Calculated properties

Sc<sub>6</sub>Ge<sub>2</sub>PS<sub>3</sub> (space group C2/m) by DFT-r2SCAN => permittivity at 633 nm (ε1) 4.7, permittivity at 633 nm (ε2) 13
Sc<sub>3</sub>Ni<sub>2</sub>Zn<sub>3</sub> (space group P-62m) by DFT-r2SCAN => permittivity at 633 nm (ε1) -5.7, permittivity at 633 nm (ε2) 14